Computed values

gas-phase reaction MoH2Cp2 + Si(NH2)(OSiH3)3 → MoH(NHSi(OSiH3)3)Cp2 + H2, second reactant: a molecular model of an amino group on oxide; surface modeled: silicon oxynitride | transition-state theory with Eckart tunneling on PW6B95-D3(BJ)//ωB97X-D3(BJ) (remark: not checked against measurements) | log10 of the rate constant in cm³ molecule⁻¹ s⁻¹ (100 °C, high-pressure limit) -48.6 | log10 of the rate constant in cm³ molecule⁻¹ s⁻¹ (200 °C, high-pressure limit) -42.1 | log10 of the rate constant in cm³ molecule⁻¹ s⁻¹ (300 °C, high-pressure limit) -37.8 | log10 of the rate constant in cm³ molecule⁻¹ s⁻¹ (400 °C, high-pressure limit) -34.7